First-principles data

Zn2Ge2SbP3 (space group C2) | AM05 (remark: doubtful: it includes the strain energy of another functional's geometry) | enthalpy of mixing ΔH_mix from the I-42d end members ZnGeP2 and ZnGeSb2 37.26 meV/atom
ZnGeSbP (space group I212121) | rSCAN (remark: doubtful: it includes the strain energy of another functional's geometry) | enthalpy of mixing ΔH_mix from the I-42d end members ZnGeP2 and ZnGeSb2 72.19 meV/atom